Compound, Symmetry, Functional, Remark, Highest zone-center phonon [cm-1]
Pd₃Cu₂, R3̄m, EAM (force field), without LO-TO splitting, 237